optB86b-vdW on r2SCAN geometries predicts that Ge impurity in RuSi [Pm-3m] (rich limits from the elemental reference phases or the onset of spontaneous vacancy formation, neglecting secondary compound phases) (remark: the same calculation in r2SCAN missed its lab check) has an activation energy for Si-vacancy-mediated diffusion at equilibrium under Ru-rich conditions, referenced to the most stable site of 1.71 eV and a Si-rich equilibrium activation enthalpy of diffusion via V_Si, with its most stable site as the zero of energy of 2.32 eV. HSE06-D3(BJ)//r2SCAN+rVV10 gives the etch step Br2(g) → 2 Br (near the surface, with no covalent bond to it), with none of the surface's bonds parted (the first reaction of Br2 near the Si-Si back bond of (*Si)3SiCl) on Si(111) with every top Si atom bearing a single Cl (simulation cell with a 1.15 nm² cross-section parallel to the surface) (remark: not checked against measurements) a reactant adsorption energy before reaction (negative means binding) of -0.25 eV. PBEsol on rescaled r2SCAN geometries gives the substitutional-interstitial Mn-H pair (Mn on the Ir site) in Ir [Fm-3m] (108-site cell, d_pair = 3.28 Å, 3 host neighbors in common, CN(H–Ir) = 6) (remark: not checked against measurements) a binding energy (positive for attraction) of 0.027 eV. DFT-r2SCAN predicts that a substitutional Ce impurity at the Hf site (Ce_Hf) in HfZrO4 [P-1] (chemically ordered alloy) has a nearest-neighbour Ce–O distance, charge state -1 of 2.22 Å and a magnitude of the Ce displacement from its lattice site for defect charge -1 of 0.08 Å. rev-vdW-DF2//r2SCAN+rVV10 gives initially bare monoclinic WO3(001), after adsorbing 1.8 HF per nm² (1.08 nm² cell) a vacuum level offset between the modified and unmodified surfaces (modified minus unmodified), referenced to the bulk-like region of the slab of 0.09 eV. r2SCAN ΔSCF predicts that an O atom (neighbours Zn at 1.88 Å (which has 4 O), Zn at 2.02 Å (4 O), Zn at 2.03 Å (4 O), In at 2.31 Å (4 O); 2.54 Å from the defect) at an O vacancy holding one H (charge -1; as H on metal; the missing O was bonded to 2 In, 1 Ga and 1 Zn; nearest metals In at 1.8 Å, Zn at 1.9 Å, Ga at 2.3 Å, In at 2.6 Å and Zn at 3.0 Å) in amorphous InGaZnO4 (remark: not checked against measurements; a learned potential made the glass; it may ionize in a larger cell; metals trap two of the electrons, and in HSE06 such forms are almost never as stable as charge +1; without the cell's charged background, about 0.2 eV higher per unit of positive charge) has an O 1s BE shift vs. mean O BE of the defect-free film of -0.80 eV. DFT-HSE06 predicts that the Ga-C pair (Ga_Al–C_N) in AlN (charge +1, spin 1, about C1 symmetry, nucleus: N with 3 Al at 1.89 to 1.90 Å and 1 Ga at 1.94 Å, 3.11 Å from the atom with the most spin) has an isotropic hyperfine parameter A_iso of ¹⁴N of 2.02 MHz, a nitrogen-14 anisotropic hyperfine parameter (A∥ − a)/2 of 2.19 MHz, a ¹⁴N nuclear quadrupole coupling constant of 1.41 MHz, an EFG asymmetry parameter η of 0.19, a spin-up minus spin-down electron count in the atom's Voronoi cell of 0.077 electrons and a s-projected spin magnetization within the atom's PAW sphere of 0.003 electrons. r2SCAN with a full core hole gives an O atom (neighbours Zn at 1.99 Å (which has 3 O), Zn at 2.01 Å (4 O), In at 2.14 Å (5 O), In at 2.19 Å (6 O); 3.48 Å from the defect) at an O vacancy (charge +2; the missing O was bonded to 2 In and 1 Zn; nearest metals In at 2.1 Å, Zn at 2.2 Å, In at 2.3 Å, Zn at 2.6 Å and Zn at 3.2 Å) in amorphous ternary oxide containing indium and zinc in a mole ratio of 1 to 2 (remark: such values missed their lab check; a learned potential made the glass) an O K-edge absorption onset shift relative to the same atom without the defect of -0.19 eV and a ΔE_centroid (O K-edge XAS, relative to the same atom without the defect) of 0.05 eV. r2SCAN+rVV10 predicts that a single Al adatom on Pt(111) with both in-plane lattice constants reduced by 1.5% (remark: not checked against measurements; the program warned about an electronic state) has a lowest hopping diffusion barrier of 0.248 eV. r2SCAN molecular dynamics gives the recoil ejection of AlCl2 from the surface of (111)-oriented aluminum with 7.3 × 10¹⁴ chlorine atoms/cm² added to its bare surface (T = 0 K, supercell area 0.83 nm², outward normal recoil of the whole AlCl2 species, with its Al atom 2.07 Å deeper than the topmost atom and 2 Al–Cl bonds to the surface) (remark: not checked against measurements; the fragment may still share charge with the slab where its flight was stopped) an estimated outward kinetic energy of the ejected AlCl4 after a recoil of 6.847 eV of 0.09 eV. r2SCAN on HSE06 geometries predicts that the Sc-Mg pair (Sc_Si–Mg_Si) in 4H-SiC (4H polytype, charge 0, spin 3/2, on the hexagonal site of Si and the quasi-cubic site of Si, about Cs symmetry, nucleus: C with 3 Si at 1.88 to 1.89 Å and 1 Mg at 2.12 Å, 3.55 Å from the atom with the most spin) (remark: the ground state is unsure) has a spin-up minus spin-down electron count in the atom's Voronoi cell of 0.447 electrons. rev-vdW-DF2 gives C2H5 on ruthenium(0001) with a chd precoverage of 1.9 per nm² (1.59 nm² cell, chd: 1,3-cyclohexadiene) a shortest adsorbate-to-substrate C–Ru bond distance of 2.17 Å, a shortest adsorbate-to-substrate H–Ru bond distance of 1.94 Å, a longest carbon-hydrogen bond length in the adsorbate of 1.16 Å and a C–C bond length in the adsorbate of 1.53 Å.